Simulation summary

gas-phase dissociative ionization e⁻ + W(NtBu)2(NMe2) → W(NtBu)2⁺ + NMe2 + 2 e⁻ by PBE0-D3(BJ)//ωB97X-D3(BJ) (remark: not checked against measurements) → thermodynamic threshold energy at 0 K 10.36 eV
O2⁺ + SiH3 + 2e⁻ channel in electron ionization of gas-phase SiH3OO, parent molecule: silylperoxyl radical by ωB97M-V//ωB97X-D3(BJ) (remark: not checked against measurements) → thermodynamic threshold energy at 0 K 14.37 eV
dissociative electron attachment to gas-phase Rh(NH2)2 forming NH2⁻ and Rh(NH2) by r2SCAN-D4//ωB97X-D3(BJ) (remark: not checked against measurements) → thermodynamic threshold energy at 0 K 2.37 eV
gas-phase dissociative ionization e⁻ + Ir(EtCp) → Ir⁺ + EtCp + 2 e⁻ by PBE0-D3(BJ)//ωB97X-D3(BJ) (remark: not checked against measurements; includes a large, rough spin-orbit shift; a ground state's spin is unsure) → thermodynamic threshold energy at 0 K 11.78 eV
LaCl2 + Br⁻ channel of DEA to gaseous LaCl2Br by ωB97M-V//ωB97X-D3(BJ) (remark: not checked against measurements) → thermodynamic threshold energy at 0 K 1.45 eV
gas-phase dissociative ionization e⁻ + SiCl2(NMe2) → SiCl(NMe2)⁺ + Cl + 2 e⁻ by CCSD(T)//ωB97X-D3(BJ) (remark: not checked against measurements) → thermodynamic threshold energy at 0 K 11.20 eV
gas-phase dissociative ionization e⁻ + AlH2Me → AlH2 + CH3⁺ + 2 e⁻ by B2GP-PLYP-D3(BJ)//ωB97X-D3(BJ) (remark: not checked against measurements) → thermodynamic threshold energy at 0 K 13.20 eV
dissociative electron ionisation of isolated RuH3 to RuH2⁺ + H + 2e⁻ (cation rearranged) by r2SCAN-D4//ωB97X-D3(BJ) (remark: not checked against measurements) → thermodynamic threshold energy at 0 K 10.31 eV